Relaxed structures from a DFT study of Bi on As's site at the As core of the 30° Shockley partial in GaAs (F-43m)

They can include metastable forms and reference structures, such as a clean host or a free molecule. Learned potentials proposed many of the starting structures, and made any amorphous part.

The defect in the dipole's cell (As287BiGa288, charge -2), relaxed in r2SCAN:
576
Lattice="21.4436 -19.6645 0.9696 20.3312 19.6645 -0.8532 0 0 16.0337" pbc="T T T"
As 12.493 9.409 -0.36
Ga 28.728 10.23 -0.286
As 17.199 6.133 -0.185
As 24.154 6.124 -0.152
Ga 19.517 6.943 -0.152
Ga 26.46 6.941 -0.205
As 19.49 9.397 -0.163
As 26.43 9.389 -0.208
Ga 14.827 10.216 -0.234
Ga 21.807 10.211 -0.156
As 14.851 12.677 -0.205
Ga 17.263 3.679 -0.123
Ga 24.22 3.673 -0.1
As 21.807 12.665 -0.118
Ga 17.183 13.487 -0.131
Ga 24.12 13.485 -0.144
As 24.144 15.939 -0.063
Ga 15.223 0.402 0.024
As 17.239 15.942 -0.044
Ga 19.569 16.776 -0.015
As 12.978 -0.455 0.082
Ga 26.858 -2.858 0.236
Ga 12.978 -2.92 0.281
As 29.293 -6.935 0.404
Ga 10.743 -6.314 0.444
As 10.748 -3.914 0.447
As 31.639 -3.584 0.395
Ga 31.621 -6.066 0.496
As 8.396 -7.006 0.602
Ga 6.119 -2.889 0.748
Ga 33.995 -2.806 0.862
As 6.128 -0.413 0.906
Ga 3.884 0.43 0.963
As 41.181 -0.424 1.102
Ga 38.905 0.414 1.162
As 4.212 2.878 1.219
As 34.156 -0.363 1.28
Ga 6.58 3.679 1.302
As 6.635 6.142 1.385
Ga 34.487 3.747 1.508
As 34.528 6.187 1.537
Ga 8.984 6.921 1.565
Ga 11.326 10.253 1.619
As 11.468 2.854 1.692
As 32.187 2.997 1.676
As 13.706 6.156 1.722
Ga 29.909 6.997 1.672
As 29.896 9.432 1.693
Ga 13.776 3.705 1.799
As 27.623 6.135 1.791
Ga 16.03 6.96 1.806
As 16.006 9.413 1.785
As 22.958 9.384 1.845
Ga 18.33 10.22 1.84
Ga 25.267 10.194 1.807
As 25.25 12.636 1.842
As 18.444 2.857 1.905
As 25.382 2.856 1.91
Ga 20.749 3.672 1.916
Ga 27.678 3.681 1.851
As 20.682 6.124 1.861
Ga 22.992 6.935 1.853
As 18.338 12.674 1.876
Ga 20.658 13.491 1.897
As 23.222 -0.419 2.048
As 30.038 -0.407 1.955
Ga 18.611 0.407 2.045
Ga 25.519 0.404 2.01
As 20.698 15.945 1.98
Ga 23.014 16.78 1.964
Bi 9.574 -0.591 2.097
As 16.335 -0.421 2.068
Ga 11.983 0.476 2.081
As 18.72 -16.787 2.213
Ga 21.036 -15.957 2.185
As 21.046 -3.685 2.188
Ga 16.425 -2.873 2.197
Ga 23.355 -2.871 2.191
As 21.104 -13.501 2.257
Ga 16.5 -12.669 2.312
Ga 23.427 -12.684 2.271
As 16.504 -10.22 2.333
As 23.449 -10.227 2.295
Ga 18.813 -9.405 2.291
Ga 25.776 -9.417 2.345
As 18.792 -6.954 2.27
As 25.767 -6.958 2.312
Ga 14.17 -6.171 2.332
Ga 21.102 -6.138 2.257
As 14.143 -3.721 2.274
As 28.049 -3.678 2.285
Ga 30.369 -2.82 2.321
Ga 11.893 -9.474 2.443
As 11.89 -7.05 2.449
Ga 28.092 -6.135 2.381
Ga 32.164 0.657 2.377
As 30.448 -10.262 2.488
As 32.789 -6.934 2.536
Ga 9.579 -3.222 2.475
Ga 7.221 -6.223 2.63
As 7.226 -3.795 2.704
Ga 35.131 -6.15 2.758
As 35.183 -3.692 2.845
Ga 37.539 -2.89 2.941
As 2.78 -0.419 2.967
Ga 0.512 0.419 3.03
Ga 7.238 0.454 2.959
As 37.774 -0.437 3.153
Ga 35.496 0.366 3.249
As 7.762 2.852 3.319
As 35.611 2.854 3.463
Ga 10.182 3.559 3.64
As 10.16 6.059 3.598
Ga 33.382 6.993 3.563
Ga 31.083 3.851 3.691
As 31.051 6.265 3.681
Ga 12.488 6.928 3.701
As 12.492 9.406 3.65
Ga 28.739 10.225 3.721
As 14.956 2.855 3.842
As 28.841 2.864 3.843
As 17.201 6.134 3.825
Ga 26.465 6.95 3.802
As 19.492 9.397 3.846
As 26.434 9.397 3.8
Ga 14.824 10.221 3.778
As 14.843 12.684 3.808
As 21.919 2.854 3.934
Ga 17.265 3.679 3.891
Ga 24.219 3.672 3.909
As 24.16 6.125 3.856
Ga 19.518 6.944 3.859
Ga 21.808 10.213 3.854
As 21.81 12.666 3.889
Ga 17.176 13.489 3.885
Ga 24.123 13.487 3.863
As 24.159 15.938 3.934
Ga 22.06 0.403 4.043
Ga 28.911 0.383 3.98
As 17.228 15.945 3.978
Ga 19.557 16.777 4.002
As 19.768 -0.415 4.065
As 26.627 -0.421 4.057
Ga 15.191 0.404 4.065
As 22.175 -16.784 4.182
Ga 17.573 -15.963 4.236
Ga 24.512 -15.957 4.203
As 17.58 -3.688 4.212
As 24.531 -3.691 4.221
Ga 19.878 -2.867 4.182
As 12.932 -0.431 4.152
As 17.639 -13.505 4.301
As 24.584 -13.499 4.278
Ga 19.951 -12.684 4.27
As 19.966 -10.227 4.294
Ga 15.35 -9.409 4.349
Ga 22.283 -9.411 4.295
As 15.329 -6.962 4.336
As 22.267 -6.956 4.272
Ga 17.631 -6.139 4.275
Ga 24.586 -6.145 4.299
Ga 12.968 -2.898 4.258
Ga 26.847 -2.865 4.254
Ga 26.924 -12.702 4.358
As 13.051 -10.24 4.44
As 26.952 -10.233 4.363
As 29.296 -6.936 4.411
As 31.654 -3.584 4.4
Ga 29.285 -9.412 4.466
Ga 10.736 -6.257 4.468
Ga 31.626 -6.067 4.502
As 10.73 -3.843 4.491
As 8.402 -7.003 4.607
Ga 6.136 -2.882 4.742
Ga 34.034 -2.845 4.857
Ga 32.249 0.652 4.861
As 6.202 -0.428 4.967
Ga 3.95 0.413 4.979
As 41.137 -0.423 5.14
Ga 38.854 0.413 5.208
As 4.229 2.87 5.227
As 34.368 -0.432 5.279
Ga 6.603 3.654 5.335
As 6.645 6.126 5.403
Ga 34.509 3.753 5.487
As 34.536 6.191 5.546
As 32.225 2.977 5.64
Ga 8.99 6.917 5.569
Ga 11.325 10.254 5.627
As 9.454 -0.598 5.675
As 11.421 2.778 5.71
As 13.687 6.12 5.73
Ga 29.905 7.012 5.713
As 29.894 9.445 5.719
Ga 13.729 3.655 5.806
Ga 27.67 3.688 5.829
As 27.619 6.142 5.801
Ga 16.011 6.941 5.811
As 16 9.399 5.791
Ga 18.325 10.211 5.847
Ga 25.277 10.214 5.815
As 25.273 12.662 5.848
As 30.239 -0.35 5.949
As 18.444 2.86 5.917
As 25.376 2.858 5.92
Ga 20.751 3.675 5.928
As 20.687 6.128 5.87
Ga 22.998 6.943 5.86
As 22.967 9.395 5.853
As 18.34 12.665 5.882
Ga 20.66 13.487 5.903
Ga 25.483 0.404 6.047
As 20.709 15.941 5.983
Ga 23.028 16.777 5.963
As 16.327 -0.417 6.089
As 23.196 -0.421 6.075
Ga 11.623 0.326 6.1
Ga 18.607 0.409 6.059
As 18.71 -16.788 6.226
Ga 21.029 -15.958 6.197
As 21.041 -3.686 6.203
Ga 16.409 -2.87 6.207
Ga 23.35 -2.872 6.205
As 21.102 -13.501 6.267
Ga 16.505 -12.664 6.32
Ga 23.426 -12.682 6.283
As 16.505 -10.216 6.346
As 23.452 -10.223 6.303
Ga 18.813 -9.403 6.303
As 18.789 -6.951 6.285
As 25.776 -6.951 6.318
Ga 14.162 -6.146 6.341
Ga 21.099 -6.139 6.269
As 14.118 -3.696 6.28
As 28.073 -3.66 6.29
Ga 30.398 -2.783 6.32
Ga 25.78 -9.412 6.352
Ga 28.104 -6.122 6.387
As 30.45 -10.265 6.494
Ga 11.887 -9.449 6.461
As 11.88 -7.021 6.466
As 32.786 -6.933 6.548
Ga 9.548 -2.883 6.455
Ga 7.246 -6.171 6.631
As 7.259 -3.738 6.707
Ga 35.126 -6.148 6.779
As 35.169 -3.689 6.881
Ga 37.521 -2.879 6.963
As 2.802 -0.423 6.963
Ga 7.621 0.322 6.991
Ga 0.539 0.42 7.027
As 37.694 -0.419 7.208
Ga 35.403 0.443 7.337
As 7.807 2.798 7.334
As 35.596 2.9 7.483
Ga 10.171 3.581 7.636
As 10.167 6.072 7.606
Ga 33.377 6.989 7.572
Ga 31.084 3.733 7.677
As 31.071 6.183 7.68
Ga 12.491 6.931 7.706
As 12.495 9.408 7.657
Ga 28.732 10.255 7.729
As 14.936 2.852 7.848
As 28.813 2.887 7.841
As 17.194 6.13 7.832
Ga 26.462 6.952 7.812
As 26.435 9.403 7.809
Ga 14.828 10.216 7.785
As 14.852 12.677 7.813
Ga 28.997 0.443 7.912
As 21.918 2.855 7.945
Ga 17.248 3.674 7.897
Ga 24.22 3.677 7.919
As 24.157 6.13 7.866
Ga 19.513 6.942 7.866
As 19.491 9.397 7.854
Ga 21.809 10.215 7.861
As 21.815 12.669 7.897
Ga 17.184 13.487 7.889
Ga 24.13 13.496 7.867
As 24.165 15.946 7.943
As 26.7 -0.409 8.032
Ga 15.108 0.399 8.05
As 17.245 15.942 7.975
Ga 19.576 16.775 8.005
As 12.836 -0.429 8.127
As 19.742 -0.415 8.088
Ga 22.035 0.403 8.065
As 22.184 -16.784 8.186
Ga 24.522 -15.96 8.203
As 17.563 -3.685 8.225
As 24.541 -3.685 8.226
Ga 19.865 -2.867 8.194
Ga 17.576 -15.959 8.251
As 17.64 -13.501 8.311
As 24.588 -13.501 8.284
Ga 19.952 -12.683 8.28
As 19.971 -10.226 8.302
Ga 22.287 -9.41 8.304
As 15.315 -6.954 8.346
As 22.273 -6.954 8.279
Ga 17.62 -6.136 8.287
Ga 24.593 -6.141 8.305
Ga 12.937 -2.877 8.276
Ga 26.859 -2.857 8.254
Ga 26.927 -12.698 8.361
As 26.952 -10.231 8.37
Ga 15.341 -9.404 8.358
As 29.293 -6.938 8.42
As 31.639 -3.585 8.412
As 13.039 -10.232 8.455
Ga 29.286 -9.414 8.471
Ga 10.708 -6.17 8.454
Ga 31.621 -6.068 8.513
As 10.672 -3.743 8.452
As 8.398 -6.977 8.613
Ga 6.143 -2.869 8.746
Ga 33.995 -2.807 8.88
As 6.259 -0.413 8.925
Ga 3.992 0.414 8.959
As 41.186 -0.426 9.139
Ga 38.91 0.412 9.191
As 4.237 2.872 9.228
As 34.153 -0.365 9.298
Ga 6.612 3.648 9.313
As 6.647 6.122 9.4
Ga 34.489 3.744 9.525
As 34.532 6.183 9.554
Ga 8.989 6.921 9.573
Ga 11.327 10.252 9.635
As 11.413 2.79 9.712
As 32.188 2.996 9.692
As 13.686 6.124 9.739
Ga 29.911 7.011 9.688
As 29.893 9.449 9.709
As 9.428 -0.559 9.796
Ga 13.719 3.659 9.814
As 27.625 6.143 9.807
Ga 16.011 6.941 9.821
As 16.001 9.401 9.802
Ga 25.275 10.215 9.822
As 18.43 2.857 9.923
As 25.385 2.86 9.927
Ga 20.741 3.671 9.935
Ga 27.68 3.687 9.867
As 20.681 6.124 9.878
Ga 22.992 6.942 9.87
As 22.965 9.394 9.861
Ga 18.326 10.214 9.856
As 18.342 12.671 9.893
As 25.27 12.663 9.856
Ga 20.665 13.492 9.912
As 30.039 -0.408 9.97
Ga 25.524 0.407 10.026
As 20.716 15.947 9.997
Ga 23.04 16.783 9.974
As 16.249 -0.413 10.095
As 23.228 -0.419 10.065
Ga 11.604 0.341 10.117
Ga 18.55 0.405 10.068
As 18.724 -16.789 10.231
Ga 21.04 -15.96 10.202
As 21.046 -3.686 10.205
Ga 16.384 -2.864 10.218
Ga 23.356 -2.871 10.208
As 21.107 -13.503 10.274
Ga 16.501 -12.667 10.329
Ga 23.43 -12.686 10.289
As 16.506 -10.218 10.348
As 23.452 -10.228 10.311
Ga 18.814 -9.405 10.307
As 18.793 -6.954 10.287
As 25.768 -6.958 10.327
Ga 21.103 -6.138 10.274
As 14.091 -3.686 10.294
As 28.051 -3.679 10.301
Ga 30.37 -2.82 10.338
Ga 25.777 -9.416 10.359
Ga 14.146 -6.135 10.352
Ga 28.093 -6.136 10.397
Ga 32.163 0.657 10.394
As 30.45 -10.262 10.503
Ga 11.87 -9.402 10.463
As 11.844 -6.955 10.469
Ga 9.53 -2.855 10.472
As 32.79 -6.934 10.553
Ga 7.242 -6.173 10.641
As 7.257 -3.742 10.711
Ga 35.131 -6.15 10.776
As 35.185 -3.692 10.863
Ga 37.541 -2.892 10.958
As 2.853 -0.416 10.972
Ga 0.565 0.416 11.046
Ga 7.559 0.373 10.966
As 37.77 -0.439 11.172
Ga 35.493 0.363 11.267
As 7.782 2.827 11.341
As 35.614 2.851 11.479
Ga 10.155 3.586 11.628
As 10.163 6.076 11.616
Ga 33.379 7.001 11.567
Ga 31.083 3.854 11.705
As 31.051 6.268 11.694
Ga 12.489 6.929 11.715
As 12.494 9.407 11.667
Ga 28.74 10.238 11.738
As 17.19 6.125 11.841
Ga 26.466 6.956 11.817
As 26.435 9.405 11.816
Ga 14.825 10.22 11.793
As 14.846 12.684 11.824
As 14.926 2.848 11.857
As 21.918 2.855 11.947
As 28.842 2.865 11.858
Ga 17.245 3.668 11.908
Ga 24.219 3.674 11.924
As 24.161 6.128 11.871
Ga 19.51 6.939 11.875
As 19.491 9.394 11.862
Ga 21.808 10.214 11.869
As 21.817 12.668 11.905
Ga 17.179 13.489 11.9
Ga 24.132 13.493 11.878
Ga 28.913 0.384 11.995
As 17.234 15.945 11.994
As 24.172 15.947 11.957
Ga 19.566 16.776 12.014
As 19.762 -0.417 12.062
As 26.631 -0.421 12.072
Ga 15.056 0.397 12.09
Ga 22.056 0.403 12.05
As 22.189 -16.785 12.195
Ga 24.528 -15.963 12.206
As 17.569 -3.687 12.218
As 24.534 -3.692 12.235
Ga 19.87 -2.868 12.194
As 12.753 -0.434 12.183
Ga 17.575 -15.965 12.251
As 17.641 -13.506 12.315
As 24.591 -13.503 12.292
Ga 19.953 -12.685 12.285
As 19.969 -10.229 12.308
Ga 22.285 -9.412 12.31
As 15.323 -6.956 12.34
As 22.27 -6.958 12.287
Ga 17.627 -6.138 12.286
Ga 24.588 -6.145 12.314
Ga 12.925 -2.879 12.306
Ga 26.849 -2.866 12.27
Ga 26.929 -12.698 12.359
As 13.047 -10.228 12.432
As 26.953 -10.231 12.375
Ga 15.348 -9.403 12.359
As 29.297 -6.935 12.427
As 31.654 -3.583 12.417
Ga 29.286 -9.411 12.48
Ga 10.681 -6.133 12.491
Ga 31.626 -6.067 12.518
As 10.633 -3.679 12.503
As 8.39 -6.986 12.626
Ga 6.16 -2.894 12.756
Ga 34.033 -2.846 12.872
As 6.324 -0.432 12.927
Ga 32.246 0.654 12.877
Ga 4.039 0.418 12.982
As 41.149 -0.422 13.14
Ga 38.863 0.414 13.217
As 4.242 2.877 13.24
As 34.364 -0.432 13.295
Ga 6.602 3.68 13.322
As 6.644 6.143 13.409
Ga 34.508 3.753 13.497
As 34.536 6.191 13.549
Ga 8.989 6.927 13.583
Ga 11.327 10.256 13.643
As 11.387 2.785 13.721
As 32.225 2.978 13.654
As 13.678 6.112 13.75
Ga 29.905 7.01 13.727
As 29.893 9.443 13.731
Ga 13.719 3.643 13.827
Ga 27.67 3.687 13.844
As 27.619 6.141 13.815
Ga 16.007 6.934 13.83
As 15.997 9.395 13.807
Ga 25.274 10.207 13.834
As 18.443 2.857 13.927
As 25.377 2.857 13.934
Ga 20.75 3.672 13.941
As 20.685 6.125 13.884
Ga 22.996 6.94 13.875
As 22.964 9.391 13.869
Ga 18.323 10.208 13.863
As 18.34 12.664 13.898
As 25.263 12.655 13.871
Ga 20.661 13.487 13.917
As 30.238 -0.35 13.966
Ga 18.606 0.406 14.048
As 20.71 15.942 13.999
Ga 23.029 16.778 13.98
As 16.325 -0.423 14.056
As 23.198 -0.423 14.081
Ga 25.484 0.404 14.059
As 18.714 -16.787 14.24
Ga 21.034 -15.96 14.208
As 21.042 -3.688 14.211
Ga 16.407 -2.875 14.217
Ga 23.351 -2.873 14.217
Ga 11.594 0.363 14.22
As 21.104 -13.502 14.281
Ga 16.506 -12.666 14.331
Ga 23.428 -12.683 14.294
As 23.453 -10.224 14.318
Ga 18.814 -9.405 14.315
As 18.791 -6.954 14.293
As 25.776 -6.95 14.334
Ga 21.1 -6.14 14.282
As 14.116 -3.708 14.29
As 28.074 -3.659 14.306
Ga 30.398 -2.783 14.336
As 16.507 -10.218 14.353
Ga 11.884 -9.451 14.448
Ga 25.78 -9.411 14.366
As 11.874 -7.021 14.432
Ga 14.163 -6.158 14.352
Ga 28.104 -6.122 14.403
As 30.45 -10.258 14.512
As 32.787 -6.931 14.564
Ga 9.533 -2.976 14.611
Ga 7.238 -6.195 14.659
As 7.232 -3.759 14.746
Ga 35.127 -6.147 14.794
As 35.169 -3.688 14.896
As 2.819 -0.418 14.945
Ga 37.521 -2.877 14.975
Ga 0.547 0.42 15.022
Ga 7.375 0.407 15.001
As 9.55 -0.611 15.231
As 37.693 -0.417 15.215
Ga 35.402 0.446 15.349
As 7.762 2.842 15.347
As 35.595 2.904 15.497
Ga 10.16 3.591 15.649
As 10.159 6.078 15.628
Ga 33.379 6.979 15.575
Ga 31.083 3.73 15.692
As 31.071 6.179 15.693
Ga 12.49 6.933 15.724
Ga 28.995 0.442 15.929
As 14.954 2.85 15.863
As 28.811 2.885 15.856
As 26.696 -0.41 16.049
As 21.919 2.852 15.958
As 19.753 -0.418 16.08
Ga 22.043 0.4 16.07
As 22.183 -16.784 16.2
Ga 24.517 -15.958 16.215
As 17.575 -3.692 16.228
As 24.54 -3.686 16.242
Ga 19.874 -2.869 16.202
Ga 17.576 -15.958 16.265
As 17.638 -13.5 16.326
As 24.586 -13.5 16.298
Ga 19.952 -12.683 16.294
As 19.97 -10.226 16.317
Ga 22.287 -9.41 16.319
As 22.272 -6.954 16.294
Ga 17.627 -6.143 16.296
Ga 24.592 -6.142 16.321
Ga 26.922 -12.691 16.371
As 13.042 -10.246 16.444
As 26.95 -10.226 16.385
Ga 15.345 -9.417 16.368
As 15.325 -6.969 16.35
Ga 29.285 -9.411 16.49
